{"formula": "AuCu3-type YIn3", "sg": "Pm-3m", "case": "neutral In vacancy, 32-atom cell, In-rich", "xc": "DFT (PBE)", "remark": "doubtful", "defect formation energy [eV]": 0.97}
{"formula": "hexagonal MoTaSe4", "sg": "P-6m2", "case": "V(Mo)^{×}, 24-site supercell, all Δμ = 0 relative to the elemental phases", "xc": "DFT-LDA", "remark": "doubtful: it includes the strain energy of another functional's geometry", "defect formation energy [eV]": 5.35}
{"formula": "tetragonal AlGaCu2S4", "sg": "I-4", "case": "V(Cu)^{×} (site 1 of 2), in-plane strain: +2.25% biaxial, plane: (001), cell size: 32 atoms, μi = μi(pure element)", "xc": "optB88-vdW", "remark": "doubtful: it includes the strain energy of another functional's geometry", "defect formation energy [eV]": 0.80}
{"formula": "trigonal Si4Ge3Sn", "sg": "P3m1", "case": "V(Ge)^{×} (site 2 of 3), 32-site supercell, all Δμ = 0 relative to the elemental phases", "xc": "DFT (r2SCAN)", "defect formation energy [eV]": 2.71}
{"formula": "A15 V3Si", "sg": "Pm-3n", "case": "v(V)^{×}, supercell of 32 atoms, under silicon-rich conditions", "xc": "DFT (r2SCAN)", "defect formation energy [eV]": 1.61}
{"formula": "trigonal Mo2WS4Se2", "sg": "P3m1", "case": "V(Se)^{×} (next to 3 Mo), 36-site supercell, all Δμ = 0 relative to the elemental phases", "xc": "vdW-DF", "remark": "doubtful: it includes the strain energy of another functional's geometry", "defect formation energy [eV]": 1.86}
{"formula": "orthorhombic Al4PAs3", "sg": "Amm2", "case": "V(Al)^{×} (next to 2 As and 2 P), 32-site supercell, all Δμ = 0 relative to the elemental phases", "xc": "DFT (PBEsol)", "defect formation energy [eV]": 4.51}
{"formula": "rhombohedral Ta2LiNaO6", "sg": "R3", "case": "V(Ta)^{×} (site 1 of 2), 40-site supercell, all Δμ = 0 relative to the elemental phases", "xc": "MACE-MPA-0 (machine-learned potential)", "defect formation energy [eV]": 17.22}
{"formula": "monoclinic ZnMnS2", "sg": "Cm", "case": "Zn(Mn)^{×}, 32-site supercell, all Δμ = 0 relative to the elemental phases", "xc": "AM05", "remark": "doubtful: it includes the strain energy of another functional's geometry", "defect formation energy [eV]": -0.51}
{"formula": "cubic Co7Zr4Si6", "sg": "Im-3m", "case": "Si(Co)^{×} (6-fold site), 34-site supercell, all Δμ = 0 relative to the elemental phases", "xc": "SCAN", "remark": "doubtful: it includes the strain energy of another functional's geometry", "defect formation energy [eV]": 3.02}
{"formula": "hexagonal Al2SeS", "sg": "P-6m2", "case": "V(Se)^{×}, 32-site supercell, all Δμ = 0 relative to the elemental phases", "xc": "PBE+D3(BJ)", "defect formation energy [eV]": 3.06}
{"formula": "trigonal Ga3InSe3S", "sg": "P3m1", "case": "V(Se)^{×} (site 1 of 3), 32-site supercell, all Δμ = 0 relative to the elemental phases", "xc": "PBE+D3", "remark": "doubtful: it includes the strain energy of another functional's geometry", "defect formation energy [eV]": 3.00}
{"formula": "PbF4", "sg": "I4/mmm", "case": "neutral F vacancy (2-fold site), 25-atom cell, Pb-rich", "xc": "PET-OMat-S+D3(BJ) (machine-learned potential)", "defect formation energy [eV]": 0.08}
{"formula": "tetragonal Li2ClBr", "sg": "P4/mmm", "case": "H(i)^{×}, 32-site supercell, all Δμ = 0 relative to the elemental phases", "xc": "DFT (PBEsol)", "remark": "doubtful: it includes the strain energy of another functional's geometry", "defect formation energy [eV]": 2.49}
{"formula": "orthorhombic GeSc2SeTe3", "sg": "Imm2", "case": "V(Te)^{×} (site 1 of 3), 35-site supercell, all Δμ = 0 relative to the elemental phases", "xc": "AM05", "remark": "doubtful: it includes the strain energy of another functional's geometry", "defect formation energy [eV]": 1.85}
{"formula": "TiTaTe4", "sg": "P-3m1", "case": "neutral Te vacancy (next to 3 Ti), 24-atom cell, from the pure elements", "xc": "PET-OMAD-S (machine-learned potential)", "remark": "doubtful: it includes the strain energy of another functional's geometry", "defect formation energy [eV]": 2.42}